SiMe2Cl2 adsorbed on bare W(110), molecular adsorbate, areal density 0.88 nm⁻² by rev-vdW-DF2 (remark: at best metastable, as a reacted form is lower in r2SCAN+rVV10) → closest bonding distance of adsorbate Cl to surface W 2.74 Å